Crystal & System & Functional & Remark & Result \\
\hline
a-GaZnO (Ga:Zn = 1:2) & O atom (bonded to 1 Ga and 3 Zn; 2.95 Å from the defect) at an O vacancy holding two H (charge +2; as one H on metal and a hydroxyl; the missing O was bonded to 1 Ga and 3 Zn; nearest metals Ga at 1.7 Å, Zn at 2.3 Å, Zn at 2.8 Å, Zn at 3.0 Å and Zn at 3.4 Å) & LAK on r2SCAN geometries & such values missed their lab check; a learned potential made the glass & quadrupole coupling C_Q of ¹⁷O -3.70 MHz \\
amorphous In-Ga-Zn-O (In:Ga:Zn = 4:1:1) & O atom (bonded to 1 In and 2 Ga at 1.80 to 2.08 Å), sample 6, generated by quenching, no defect introduced & r²SCAN & such values missed their lab check; a learned potential made the glass & quadrupole coupling C_Q of ¹⁷O 5.42 MHz; field-gradient asymmetry η 0.06 \\
amorphous In-Ga-Zn oxide (In:Ga:Zn = 1:4:1) & O atom (bonded to 2 Ga and 1 Zn; 2.64 Å from the defect) at an O vacancy holding one H (charge +1; as H on metal; the missing O was bonded to 2 Ga and 1 Zn; nearest metals Ga at 1.7 Å, Ga at 2.2 Å, Zn at 2.7 Å, Ga at 2.9 Å and Ga at 3.5 Å) & HSE06 on r2SCAN geometries & such values missed their lab check; a learned potential made the glass & quadrupole coupling C_Q of ¹⁷O 5.66 MHz \\
a-GaZnO (Ga:Zn = 1:1) & O atom (bonded to 1 Ga and 2 Zn; 2.89 Å from the defect) at interstitial H (charge +1; as a hydroxyl; nearest metals Zn at 2.4 Å, Zn at 2.4 Å, Zn at 2.6 Å, Ga at 2.7 Å and Zn at 2.7 Å) & LAK on r2SCAN geometries & such values missed their lab check; a learned potential made the glass; includes a lasting rearrangement of the glass & quadrupole coupling C_Q of ¹⁷O 4.87 MHz \\
a-InZnO (In:Zn = 2:1) & O atom (bonded to 3 In; to 3 In and 1 Zn without the defect; 3.33 Å from the defect) at interstitial H (charge -1; as H on metal; nearest metals Zn at 1.6 Å, Zn at 2.4 Å, In at 2.7 Å, In at 3.3 Å and In at 3.4 Å) & HSE06 on r2SCAN geometries & such values missed their lab check; a learned potential made the glass; usually not the lowest form at this charge; the sign means little, as η is near 1 & quadrupole coupling C_Q of ¹⁷O -3.87 MHz \\
amorphous In-Ga-Zn oxide (In:Ga:Zn = 5:1:6) & O atom (bonded to 3 In; 2.92 Å from the defect) at an O vacancy (charge +2; the missing O was bonded to 3 In and 1 Ga; nearest metals In at 2.4 Å, In at 2.5 Å, Ga at 2.6 Å, In at 2.8 Å and Zn at 3.4 Å) & r²SCAN & such values missed their lab check; a learned potential made the glass & quadrupole coupling C_Q of ¹⁷O 6.07 MHz; field-gradient asymmetry η 0.48 \\
amorphous In-Ga-Zn-O (In:Ga:Zn = 2:1:2) & O atom (bonded to 2 In and 2 Zn at 1.95 to 2.21 Å), sample 6, generated by quenching, no defect introduced & r²SCAN & such values missed their lab check; a learned potential made the glass & quadrupole coupling C_Q of ¹⁷O 1.38 MHz; field-gradient asymmetry η 0.61 \\
amorphous In-Ga-Zn-O (In:Ga:Zn = 3:2:1) & O atom (bonded to 3 In and 1 Ga; 3.56 Å from the defect) at interstitial H (charge +1; as a hydroxyl; nearest metals In at 2.6 Å, In at 2.7 Å, In at 2.7 Å, Ga at 2.8 Å and In at 3.0 Å) & r²SCAN & such values missed their lab check; a learned potential made the glass & quadrupole coupling C_Q of ¹⁷O -3.88 MHz; field-gradient asymmetry η 0.62 \\